GeGaSbTe4, sheet
functional: DFT-PBEsol
N(EF): 0.428 states/eV per atom

Sc2BiSbSe4Te2, two-dimensional (2D) nanosheet
functional: DFT-PBE
calculated band-gap energy: 1.31 eV